molybdenum (Mo) (space group Im-3m), Ni substituting for Mo at the unstable stacking fault for 1/2[11-1] slip on (112) by DFT-r2SCAN (remark: not checked against measurements) -> E_seg at the site nearest the fault plane, negative for binding -0.912 eV